According to HSE06 on r²SCAN geometries, an extra Ir atom in organosilicate glass (SiCOH) with CH2 as a quarter of its bridges (charge +2, Fermi level at mid-gap, mean over cells' lowest sites) (remark: not checked against measurements; the glass is a bond-switching model; an electronic state is unsure) has a solution energy (against a free Ir atom) of 0.85 eV.
At the harmonic transition-state theory on rev-vdW-DF2 level, NH3* + F* -> NH2* + HF* on Pt (111) (remark: this method missed its lab check on barriers) shows a log10 of the backward rate constant in s⁻¹ (300 °C, per site at unit coverages) of 7.7.
At the B3LYP-D4/C-PCM with no outer waters level, [Sb(C2H3O2)(OH)5]- (solvent: water) (octahedral, singlet, ligand bound by 1 carboxyl O; ligand, in any protonation state: acetate) shows a highest harmonic wavenumber of 3776 cm-1.
At the r²SCAN level, interstitial C near the polar-face SiO2/4H-SiC interfaces, model 3 (3.6 Å into the 4H-SiC from interface 2, the C face, (000-1), of 4H-SiC against SiO2, bonded to 1 C + 3 Si at charge +2, bonded to 1 C + 3 Si at charge -2) (remark: one site in one model; includes a wider rearrangement of the stack; its depth differs with its charge; the same calculation in HSE06 missed its lab check) shows a transition level above valence band of 4H-SiC (0/-1) of 1.24 eV.